yellow-phase cesium lead iodide (010) surface, 4.8 Å thick film by PBEsol => conduction band minimum below the vacuum level 2.9 eV